compound  theory  remark  result
TiN/6H-SiC (000-1) metal-semiconductor junction  r2SCAN with HSE06 band edges  this method failed its lab check  n-SBH 0.14 eV; p-SBH 2.77 eV
Ir (111)/NbB2 (0001) interface  r2SCAN+rVV10  -  work of separation (WoS) 6.30 J/m²; minimum interfacial distance 2.52 Å; work function of Ir minus that of NbB2 1.02 eV